With transition-state theory on ωB97M-V//r2SCAN+rVV10, we obtain for the reaction HexSH → C6H13S* + H* (by S-H scission, opening one of the surface's Si-O bonds; HexSH = hexanethiol) on OH-terminated amorphous SiO$_2$ (4.1 OH nm⁻²) (1.45 nm² slab cell, gas phase at 10 Pa) (remark: r2SCAN+rVV10 missed its lab check on sticking probabilities; a lower path may exist; one patch of a glass that a learned potential made; the product can fall back, so it assumes a further step that takes 1 s; the saddle covers only part of the step; the slab has a lower form; with estimated vibrations) a log10 of the net rate per site in s⁻¹ at 150 °C, ignoring competing reactions of -13.2, a log10 of the net rate per site in s⁻¹ at 250 °C, ignoring competing reactions of -13.4, a log10 of the net rate per site in s⁻¹ at 350 °C, ignoring competing reactions of -13.6 and a log10 of the net rate per site in s⁻¹ at 450 °C, ignoring competing reactions of -13.7.